Computed values

GaMg3 (Pmmn), aluminum-on-gallium substitution (Al_Ga), sublattice concentration 1/8 by HSE06 hybrid DFT -> energy of substitution 0.33 eV
Ti (P6/mmm), Pb substituting for Ti (14-fold site), 1 in 36 by DFT (PBEsol) -> energy of substitution -0.11 eV
Mg3Sc4Cu (P4/mmm), Cd substituting for Mg (13-fold site), 1 in 12 by DFT-LDA (remark: doubtful: it includes the strain energy of another functional's geometry) -> energy of substitution -0.72 eV
Hf2ZrSn2Se10 (P-1), Br substituting for Se (next to 1 Hf and 2 Sn), 1 in 20 by r²SCAN+D3(BJ)-ATM (remark: doubtful: it includes the strain energy of another functional's geometry) -> energy of substitution -0.93 eV
GeSe2 (Fdd2), Re substituting for Ge (site 1 of 2), 1 in 12 by HSE06 hybrid DFT (remark: doubtful: it includes the strain energy of another functional's geometry) -> energy of substitution 1.26 eV
Zn8S3Se2Te3 (Pm), Sb substituting for Se (site 2 of 2), 1 in 4 by r2SCAN meta-GGA -> energy of substitution 2.16 eV
AlHPRb (P6_3mc), silicon-on-phosphorus substitution (Si_P), sublattice concentration 1/18 by r2SCAN meta-GGA -> energy of substitution 2.58 eV
C15 TaV2, niobium-on-tantalum substitution (Nb_Ta), sublattice concentration 1/8 by HSE06 hybrid DFT -> energy of substitution 0.24 eV
B2GaIr5Mg2 (P4/mbm), zinc-on-gallium substitution (Zn_Ga), sublattice concentration 1/4 by HSE06 hybrid DFT (remark: doubtful: it includes the strain energy of another functional's geometry) -> energy of substitution 0.99 eV
As6Pt4Sr (C2/c), tellurium-on-arsenic substitution (Te_As) (site 1 of 3), sublattice concentration 1/24 by optB88-vdW (remark: doubtful: it includes the strain energy of another functional's geometry) -> energy of substitution 0.62 eV
Sc2Zn2Zr3 (R3m), gold-on-zinc substitution (Au_Zn) (next to 4 Sc, 3 Zn and 4 Zr), sublattice concentration 1/8 by r2SCAN meta-GGA -> energy of substitution -0.75 eV
Zr6AlTe2 (P31m), Br substituting for Te, 1 in 6 by MACE-MPA-0 (machine-learned potential) -> energy of substitution 1.56 eV
N4Nb3Zr (P-6m2), boron-on-nitrogen substitution (B_N) (next to 6 Nb), sublattice concentration 1/16 by PET-MAD-S 1.6 (machine-learned potential) -> energy of substitution 1.59 eV
α-germanium monoselenide, tin-on-selenium substitution (Sn_Se), sublattice concentration 1/16 by r2SCAN meta-GGA (remark: doubtful: it includes the strain energy of another functional's geometry) -> energy of substitution 2.13 eV
Ba8PPd3 (R-3m), selenium-on-phosphorus substitution (Se_P), sublattice concentration 1/4 by r2SCAN meta-GGA -> energy of substitution -1.50 eV
Fe2NiW (P4/mmm), manganese-on-iron substitution (Mn_Fe), sublattice concentration 1/16 by r2SCAN meta-GGA -> energy of substitution -0.28 eV
MgZn5S3Se3 (Cm), Au substituting for Zn (site 4 of 5), 1 in 15 by r2SCAN meta-GGA -> energy of substitution 2.75 eV
Pt3Sn2 (Cmcm), indium-on-tin substitution (In_Sn) (7-fold site), sublattice concentration 1/12 by r2SCAN meta-GGA -> energy of substitution 0.14 eV
Ga4Ir4Sr3 (I-42m), silicon-on-gallium substitution (Si_Ga), sublattice concentration 1/12 by HSE06 hybrid DFT -> energy of substitution -0.71 eV
MoTe4Ti (P-3m1), iodine-on-tellurium substitution (I_Te) (site 1 of 4), sublattice concentration 1/24 by PET-OMAD-S (machine-learned potential) (remark: doubtful: it includes the strain energy of another functional's geometry) -> energy of substitution -0.52 eV
In3La9N2 (P-3m1), lead-on-indium substitution (Pb_In) (site 2 of 2), sublattice concentration 1/6 by HSE06 hybrid DFT (remark: doubtful: it includes the strain energy of another functional's geometry) -> energy of substitution -0.29 eV
BaCuSn (P63/mmc), Au substituting for Cu, 1 in 8 by BEEF-vdW (remark: doubtful: it includes the strain energy of another functional's geometry) -> energy of substitution -0.84 eV
AgBaSbSe3 (P2_1/m), lead-on-antimony substitution (Pb_Sb), sublattice concentration 1/4 by r2SCAN meta-GGA -> energy of substitution -0.42 eV
Cd3S2Se (Fdd2), tellurium-on-selenium substitution (Te_Se), sublattice concentration 1/4 by DFT (PBEsol) -> energy of substitution 0.52 eV